Computed values

BeLi$_2$Se$_2$ [No. 72]
functional: r²SCAN+rVV10
formation energy: -1.14 eV per atom